## hexagonal lanthana in P-3m1, pair made of Ge on the La site and Ge on the La site, charge +1, spin 1/2, about C1 symmetry, nucleus: Ge with 3 O at 1.80 to 1.87 Å, part of the defect and with the most spin
HSE06 hybrid DFT results
remark: this charge is never the stable one
CQ(⁷³Ge): -27.5 MHz
η: 0.26
spin density integrated over the atom's Voronoi cell: 0.494 electrons
s contribution to the site's PAW-sphere spin magnetisation: 0.175 electrons
site-projected net spin of p character (PAW sphere): 0.158 electrons
d contribution to the site's PAW-sphere spin magnetisation: 0.006 electrons

## a 3-atom Ti cluster on hydroxylated monoclinic HfO2(-111), with 2.3 terminal OH and 2.3 bridging OH per nm², lowest form found, including any reaction with the surface
r2SCAN+rVV10 results
remark: this method missed its lab check; may include a change of the surface itself; it reacts with the surface, and a lower structure may well be missing
energy gain per atom on clustering of isolated adatoms (positive if clustering is favorable): 1.56 eV

## a-In–Ga–Zn–O with cation ratio In:Ga:Zn = 5:1:3, In atom (bonded to 5 O at 2.00 to 2.20 Å), defect-free, quenched sample 6
HSE06 on r2SCAN geometries results
remark: such values missed their lab check, which had only other elements; a learned potential made the glass
¹¹⁵In C_Q: -204 MHz

## InN (0001) face covered with adsorbed hydrogen, reaction H* + H* → H2(g) (recombinative desorption) at two neighbouring top atoms (In-H and In-H), H on three top atoms in four, 1.30 nm² cell
transition-state theory on RPBE//r2SCAN+rVV10 results
remark: r2SCAN+rVV10 missed its lab check on barriers
log10(k/s⁻¹) at 400 °C: 5.1
log10(k/s⁻¹) at 550 °C: 6.6
log10(k/s⁻¹) at 700 °C: 7.6

## near-interfacial V_O in an amorphous Y2O3/SiO2 bilayer, both layers amorphous, 3.7 Å into the amorphous Y2O3 from interface 1, at a site bonded to 3 Y
HSE06 hybrid DFT results
remark: one site in one model; this method missed its lab check
Fermi-contact term A_iso for Y-89, atom of highest spin density, q = +1: -70.5 MHz

## AlN (aluminum nitride) in P6_3mc, cleavage fracture on a (10-10) plane decorated with Zn_Al substitutional defects, wurtzite structure, 1.62 Zn per nm² or 1 per 4 primitive cells of the plane, neutral cell, cut between atomic planes 1.79 Å apart, with Al and N outermost on both sides
r2SCAN+rVV10 on r2SCAN geometries results
remark: not checked against measurements; may depend on the slab's thickness
segregation energy per Zn atom from the bulk to the relaxed fracture surface (negative for an embrittler): -1.59 eV
change in relaxed work of separation ΔW_sep/W_sep,0 relative to the pure crystal: -7.9 %
ideal work of separation to form two relaxed surfaces: 4.83 J/m²

## polar orthorhombic (Pca21) HfO2 with Mg on 6.25% of the cation sites and Nb on 12.5% of the cation sites, stress-free, one quasi-random Hf26Nb4Mg2O64 cell, lowest unconstrained path found for polarization reversal in 32 formula units
HSE06 on r2SCAN+rVV10 geometries results
calculated band gap Eg (at the transition state): 4.41 eV

## gas-phase ion-pair formation e⁻ + Rh(EtCp) → Rh⁺ + EtCp⁻ + e⁻
CCSD(T)//ωB97X-D3(BJ) results
remark: not checked against measurements; an atom's spin-orbit lowering may be too small
thermochemical threshold Eth(0 K): 8.99 eV